We ran DFT-PBEsol on Ir4SiGe (P-6m2) and found that its atomic volume is 13.9 Å³ per atom. We ran DFT-PBEsol on Ni2PdCo2Fe5 (P4/mmm) and found that its atomic volume is 11.5 Å³ per atom.